Calculated properties

Formula & System & Theory & Remark & ⁷¹Ga C_Q [MHz] & η (EFG) \\
\hline
amorphous Ga-Zn oxide (Ga:Zn = 1:1) & Ga atom (neighbours O at 1.75, 1.76 and 1.79 Å; nearest metal Ga at 2.95 Å; 2.86 Å from the defect) at an O vacancy (charge +2; the missing O was bonded to 2 Ga and 1 Zn; nearest metals Zn at 2.0 Å, Ga at 2.2 Å, Ga at 2.9 Å, Zn at 3.3 Å and Ga at 3.5 Å) & HSE06 on r²SCAN geometries & such values missed their lab check; a learned potential made the glass & 63.7 & 0.34 \\